Be on Al's site in α-Al2O3 [R-3c] (charge +2, spin 3/2, about C3 symmetry, nucleus: Al with 6 O at 1.85 to 1.97 Å, 1.92 Å from the atom with the most spin, mean of 3 alike) was studied in DD-PBE0 on HSE06 geometries (remark: the sign means little, as η is near 1), where its ²⁷Al quadrupolar coupling constant equals -3.27 MHz. An Y atom occupying an Al lattice site paired with a Ti atom occupying an Al lattice site in AlN (charge 0, spin 1/2, about Cs symmetry, nucleus: Al with 4 N at 1.84 to 1.91 Å, 3.22 Å from the atom with the most spin, mean of 2 alike) was studied in PBEsol on HSE06 geometries, where its ²⁷Al quadrupolar coupling constant equals 3.43 MHz and its spin density integrated over the atom's Voronoi cell equals 0.007 electrons. Within DD-PBE0 on HSE06 geometries, an Al atom occupying a Hf lattice site paired with an Al atom occupying a Hf lattice site in HfO2 [Pca21, No. 29] (charge -1, spin 1/2, about C1 symmetry, nucleus: Al with 6 O at 1.86 to 2.03 Å, part of the defect, 1.86 Å from the atom with the most spin) (remark: this charge is never the stable one; the electron may be partly the host's own) is found to have a ²⁷Al quadrupolar coupling constant of -6.36 MHz and a spin density integrated over the atom's Voronoi cell of -0.009 electrons. A N atom occupying an O lattice site paired with an Al atom occupying an Y lattice site in cubic Y2O3 [Ia-3, No. 206] (charge +2, spin 1/2, on the Y site with 6 O at a mean 2.28 Å, about C1 symmetry, nucleus: Al with 3 O at 1.78 to 1.81 Å and 1 N at 1.92 Å, part of the defect, 1.92 Å from the atom with the most spin) was studied in hybrid DFT (HSE06) (remark: the sign means little, as η is near 1), where its ²⁷Al quadrupolar coupling constant equals -6.12 MHz and its η_Q equals 0.99.